Computed values

Hf2CdTeO8 [Cmmm] | r2SCAN | energy above the convex hull: 34 meV/atom | cohesive energy: 5.70 eV/atom | D_calc: 8.02 g/cm3 | spin-orbit-corrected formation energy per atom: -2.456 eV/atom